Simulation summary

[GGA-PBEsol] Co at the (20-21)[1-210] symmetric tilt grain boundary in hcp Ru, one solute atom per 0.72 nm² (remark: the same calculation in r2SCAN missed its lab check): segregation energy at the most stable site, relative to a substitutional site in bulk Ru (negative = favorable segregation) = -0.34 eV